Computed values

DFT-r2SCAN gives hexagonal close-packed Pb (r2SCAN lattice parameters and atomic positions) a mean Fermi velocity vF of 13.7 ×10⁵ m/s.
r2SCAN+rVV10 predicts that the etch step *CuBr + *Br → CuBr2(g) (the Cu is an adatom, and takes Br from the terrace) on Cu(111) with 1.1 Br/nm² on the terrace (0.88 nm² supercell) has a Cu-Br separation at the saddle point (bond formed in the reaction) of 3.09 Å, a Cu–Br separation at the saddle point (shortest of 3 bonds broken in the reaction) of 2.52 Å, a Cu–Br separation at the saddle point (longest of 3 bonds broken in the reaction) of 2.56 Å and a lower bound on ν‡, the imaginary frequency at the saddle point of 43 cm-1.
DD-r2SCAN predicts that Si on N's site in beta-Si3N4 in P63/m (on the N site with 3 Si neighbours at a mean 1.73 Å, net spin 0 μB at charge +1 and 1 μB at charge 0) (remark: one charge is never the lowest (negative U); such values missed their lab check) has a classical (Franck-Condon) emission energy for radiative electron capture at charge +1 of 1.32 eV, an optical ionization energy (vertical) for electron detrapping from charge 0 of 4.16 eV, a vertical PL energy, valence band hole captured by the defect at q = 0 of 2.79 eV and a vertical optical ionization energy, hole to the valence band, initial charge state +1 of 5.63 eV.
rev-vdW-DF2 gives adsorbed atomic P on Al-terminated Al3Ti(110) a net atoms-in-molecules (AIM) charge of the adsorbate of -1.64 e, a ΔΦ (after minus before adsorption) at one adsorbate per 1.4 nm² of 0.15 eV and an ω_max of the adsorbate (harmonic) of 301 cm-1.
DFT-r2SCAN predicts that a free-standing 0.67 nm thick (111) film of Nb in Im-3m (7 atomic layers, 300 K, current along [10-1]) (remark: not checked against measurements; magnetic here, unlike the bulk, perhaps spuriously; functionals differ widely on its moments) has a width-normalized ballistic conductance at ΔEF = -0.2 eV of 5.99 G₀/nm, a width-normalized ballistic conductance at ΔEF = -0.1 eV of 4.44 G₀/nm, a width-normalized ballistic conductance at ΔEF = +0.1 eV of 4.87 G₀/nm and a width-normalized ballistic conductance at ΔEF = +0.2 eV of 4.75 G₀/nm.
DFT-HSE06 gives nitrogen-doped polar orthorhombic ZrO2 (space group Pca2_1), N on 3.12% of anion sites, compensating V_O on 1.56% of O sites (unstrained Zr32O61N2 supercell) (remark: not checked against measurements) an a of 5.262 Å, a lattice parameter b of 5.061 Å and a c-axis lattice constant of 5.100 Å.
rev-vdW-DF2 predicts that F(ads) on Mo(110) predosed with C to 7.1 atoms per nm² (supercell area of 1.12 nm²) (remark: the surface itself rearranges; the layer has a lower arrangement that the search missed; the search may have missed a lower arrangement of the layer; may include a further rebuilding of the surface) has a closest F(ads)–Mo(surf) contact of 1.86 Å.
DFT-r2SCAN predicts that a Zn atom (bonded to 4 O; 3.67 Å from the defect) at an O vacancy (charge +2; the missing O was bonded to 2 In and 1 Zn; nearest metals In at 2.2 Å, In at 2.4 Å, Zn at 2.6 Å, Zn at 3.7 Å and Zn at 3.7 Å) in low-density a-InGaZnO4 (ρ = 5.53 g/cm³) (remark: not checked against measurements; a learned potential made the glass; without the cell's charged background, about 0.2 eV higher per unit of positive charge; with the core hole its sign may differ) has a Zn 1s binding energy shift without final-state effects, relative to the Zn average in the defect-free film of -0.26 eV and an initial-state ΔBE(Zn 1s) vs. the same atom without the defect of 0.07 eV.
r2SCAN+rVV10 gives Si2Cl6 adsorbed on bare cubic TaN(100), distorted (coverage 0.65 per nm², intact) (remark: this method missed its lab check; partly dissociated, with a bond stretched by over 18%; the thin slab distorts; the surface is metastable, as it has a lower form) an adsorption energy E_ads (negative = exothermic) of -5.07 eV.
rev-vdW-DF2 gives the reaction CNH* → NH* + C* on Mo/Si-terminated tetragonal MoSi2(110) a TS C···N distance (bond cleavage) of 1.99 Å, a ν_imag of the transition state (magnitude, slab frozen) of 447 cm-1, a Bader charge on the adsorbate in the transition state (net) of -2.51 e and an E_ZPE(TS) − E_ZPE(IS) of -0.08 eV.
rev-vdW-DF2 predicts that C2* → 2 C* on the Al-terminated Al3Ta(110) surface (remark: not checked against measurements) has an energy of reaction with all species adsorbed separately of 1.18 eV.
PBEsol ΔSCF on r2SCAN+rVV10 geometries gives a surface Hf atom (bonded to 5 O, and to F of the adsorbate; 1.2 Å below the adsorbate-free surface's top heavy atom) beside reacted WF6 (split into F5W (on Hf and O) and F (on Hf)) on clean m-HfO2(-111) (θ = 0.76 nm⁻²) (remark: its lab check passed, but had no case like this; other products may be lower; less sure for a transition metal in a compound) a ΔBE(Hf 4f7/2) vs. the substrate peak of 0.42 eV.
DFT-r2SCAN predicts that slip along [001] on the (110) plane of O2Ti in P4_2/mnm, no. 136 (slip between atomic layers separated by 0.71 Å) (remark: not checked against measurements) has an unstable SFE with out-of-plane relaxation only of 1334 mJ/m², a normalised shear displacement at the peak of the γ-line, out-of-plane relaxation only of 0.5 and a peak restoring shear stress from the GSFE curve, normal-only relaxation of 18.78 GPa.
PBEsol + a wind-force scattering model predicts that the vacancy-mediated jump of one Nb solute atom into an adjacent vacant Au site in Au in Fm-3m, no. 225 (2.92 Å hop along (0, 0.5, 0.5) in fractional coordinates) (remark: the same calculation in r2SCAN missed its lab check; not relaxed in its magnetic state; may depend on the cell's size) has a wind effective valence times resistivity, K, with the current parallel to the atomic jump (negative sign for a wind force along the electron flow) of -763 uOhm cm.
PW6B95-D3(BJ)//ωB97X-D3(BJ) gives the product complex of the gas-phase ligand exchange AlCl3 + Al(N(CH3)2)3 → Al(N(CH3)2)Cl2 + Al(N(CH3)2)2Cl (in the singlet electronic state) (remark: not checked against measurements) an enthalpy change from the free reactants at 298 K of -295.6 kJ mol⁻¹.
DFT-r2SCAN predicts that an In atom (bonded to 6 O; 3.68 Å from the defect) at interstitial H (charge -1; as a hydroxyl; nearest metals Zn at 2.4 Å, In at 2.6 Å, In at 2.6 Å, In at 3.0 Å and In at 3.0 Å) in amorphous indium gallium zinc oxide with an atomic ratio of In:Ga:Zn = 4:2:3 (remark: such values missed their lab check, which had only other elements; a learned potential made the glass; it may ionize in a larger cell; metals trap two of the electrons, and in HSE06 such forms are almost never as stable as charge +1; includes a lasting rearrangement of the glass; the sign means little, as η is near 1) has a ¹¹⁵In C_Q of -222 MHz and an asymmetry ηQ of the quadrupole coupling tensor of 0.95.
ωB97M-V//r2SCAN+rVV10 predicts that H2 on the Si(100)-(2×1):Cl surface, one Cl on every dimer atom (molecular adsorption, coverage 0.85 nm⁻²) (remark: not checked against measurements) has an adsorption energy E_ads (negative = exothermic) of -0.05 eV.
RPBE ΔSCF on r2SCAN+rVV10 geometries gives a surface Ru atom (bonded to 9 Ru, and to O of the adsorbate; level with the adsorbate-free surface's top heavy atom; one of 3 alike) beside the adsorbed product of the step Cu(acac)2 → Cu(acac)* + acac* on clean Ru(0001) (θ = 0.99 nm⁻²) (remark: its lab check passed, but had no case like this; the product may have lower forms) an EB(Ru 3d5/2) (EF = 0, calibrated to one experimental line) of 279.90 eV and a ΔBE(Ru 3d5/2) vs. the substrate peak of -0.10 eV.
r2SCAN-D4//ωB97X-D3(BJ) gives the gas-phase ion-pair formation e⁻ + Ir(MeCp)(cod) → Ir(cod)⁺ + MeCp⁻ + e⁻ (cod: 1,5-cyclooctadiene) (remark: not checked against measurements) a thermodynamic energy threshold E_thr at 0 K of 9.05 eV.
PBE0-D3(BJ)/SMD//B3LYP-D4 predicts that the aqueous cleavage of the Si-N bond of Si(OH)3-NHSi(OH)3 (a cluster model of silicon nitride) by OH⁻ (3 further explicit waters, etchant at 1 mol/L, associative path) (remark: this method missed its lab check) has a Gibbs free energy of association of the separated reactants into the reactant complex at 25 °C of -19.5 kJ mol⁻¹, a Gibbs free energy difference ΔG at 25 °C of transition state 1 (Si-O formation accompanied by H transfer) with respect to the sum of the isolated reactants of 32.1 kJ mol⁻¹, a Gibbs free energy of the first intermediate (adduct) relative to the separated reactants at 25 °C of 6.6 kJ mol⁻¹, a relative free energy of the second transition structure (H transfer) at 25 °C, with the sum of the isolated reactants set to zero of 28.3 kJ mol⁻¹, a ΔG(IM2) relative to isolated reactants (adduct, T = 25 °C) of -10.4 kJ mol⁻¹ and a free energy of the third transition state (Si-N bond breaking) with respect to the isolated reactants at 25 °C of -8.1 kJ mol⁻¹.
r2SCAN+rVV10 predicts that (010)-oriented α-MoO3 with 1.5 HF/nm² adsorbed on a previously adsorbate-free surface (1.29 nm² supercell) (remark: the slab may be too thin) has a total number of ruptured back bonds in the cell of 0.0.
B2GP-PLYP-D3(BJ)//ωB97X-D3(BJ) gives gaseous Nb(NEt2)3 (name: tris(diethylamido)niobium) (remark: the singlet is spin-contaminated, so the true gap may differ much) an Eel(S = 0) − Eel(S = 1) of 0.24 eV.
HSE06-D3(BJ)//r2SCAN+rVV10 predicts that H2 adsorbed on a full inhibitor layer of bis(dimethylamino)dimethylsilane (bound by SiMe2(NMe2)2 + H* → SiC4H12N* + C2H7N; 1.4 per nm²) on Cu2O(100) with a bridging OH density of 5.6 nm⁻², as a model of the native oxide on Cu (surface cell area 1.43 nm²) (remark: r2SCAN+rVV10 missed its lab check on layers' densities and losses) has a molecular adsorption energy (negative if bound) of -0.04 eV.
HSE06 on r2SCAN geometries predicts that a Zn atom (bonded to 4 O; 3.21 Å from the defect) at an O vacancy holding one H (charge -1; as H on metal; the missing O was bonded to 1 Ga and 2 Zn; nearest metals Ga at 1.8 Å, Zn at 2.0 Å, Zn at 2.6 Å, Zn at 3.2 Å and Zn at 3.7 Å) in amorphous indium gallium zinc oxide with an atomic ratio of In:Ga:Zn = 1:1:2 (remark: such values missed their lab check; a learned potential made the glass; it may ionize in a larger cell; metals trap two of the electrons, and in HSE06 such forms are almost never as stable as charge +1; includes a lasting rearrangement of the glass) has a ⁶⁷Zn quadrupolar coupling constant C_Q of 16.4 MHz.
PBE0-D3(BJ)/SMD//B3LYP-D4 predicts that the aqueous reaction with reactants Si(OH)3(CH3) and H2O2 and products Si(OH)3(OCH3) and H2O (purely implicit solvation in pure water, undissociated molecules at 1 M) (remark: checked against only a few measurements) has a ΔG at 25 °C of -320.0 kJ mol⁻¹.
r2SCAN-D4//ωB97X-D3(BJ) predicts that the pre-reaction complex for the gas-phase abstraction reaction MoF5 + CH3 → MoF4 + CH3F (in the S = 1 spin state) (remark: not checked against measurements) has an enthalpy change from the free reactants at 298 K of -31.1 kJ mol⁻¹.
optB88-vdW//PBE0-D3(BJ) predicts that the gas-phase reaction CH3NH2 → CH2NH + H2 (remark: the same calculation in ωB97M-V missed its lab check on main-group barriers) has a single-step activation enthalpy at 298 K of 396.7 kJ mol⁻¹.
ωB97M-V//PBE0-D3(BJ) gives the gas-phase reaction SeCl(NHMe) → SeCl + NHMe (remark: not checked against measurements) an enthalpy of bond dissociation at 298 K of 242.5 kJ mol⁻¹, a ΔG_rxn at 298 K and 1 bar of 196 kJ mol⁻¹, a ΔG_rxn at 500 K and 1 bar of 164 kJ mol⁻¹ and a ΔG_rxn at 700 K and 1 bar of 132 kJ mol⁻¹.
rev-vdW-DF2 predicts that HMe-amd adsorbed on Al-terminated RuAl(100) (HMe-amd: N,N'-dimethylacetamidine) has a ZPE change on adsorption of 0.04 eV, a net atoms-in-molecules (AIM) charge of the adsorbate of -1.68 e, a ΔΦ (after minus before adsorption) at one adsorbate per 1.07 nm² of -0.44 eV and an ω_max of the adsorbate (harmonic) of 3295 cm-1.
HSE06 ΔSCF predicts that a Si atom (bonded to 3 O at 1.62 to 1.64 Å and 1 Si at 2.38 Å; 1.4 Å from the defect's centre; 3.7 Å into the amorphous SiO2 from the interface) at an O vacancy (charge 0; 5.1 Å into the amorphous SiO2 from the interface) in a stack of SiO2 on (111) silicon (remark: atoms' shifts narrowly missed their lab check; one small model of the interface; the frozen core made Si's shifts 12% too large in test molecules; includes this model's interface dipole) has a ΔEB(Si 2p) referenced to the mean EB inside the Si without the defect of 3.08 eV.
r2SCAN on r2SCAN+rVV10 geometries predicts that a C atom (bonded to 3 H and N) of gaseous ethylmethylamine (HNEtMe) (single molecule in vacuum) has a C Bader charge (ground state) of 0.40 e and a final-state Bader charge of C, including the core-hole charge of -0.73 e.
transition-state theory with Eckart tunneling on r2SCAN-D4//ωB97X-D3(BJ) predicts that the gas-phase abstraction Ni(tmeda)Cl2 + H → Ni(tmeda)Cl + HCl (tmeda: tetramethylethylenediamine) (remark: not checked against measurements; in ωB97M-V at 300 °C it's limited by collisions, so only an upper bound; overstated, as the saddle lies below the reactants) has a log10 k at 100 °C (high-pressure limit, k in cm³ molecule⁻¹ s⁻¹) of -8.7, a log10 k at 200 °C (high-pressure limit, k in cm³ molecule⁻¹ s⁻¹) of -8.6, a log10 k at 300 °C (high-pressure limit, k in cm³ molecule⁻¹ s⁻¹) of -8.6 and a log10 k at 400 °C (high-pressure limit, k in cm³ molecule⁻¹ s⁻¹) of -8.5.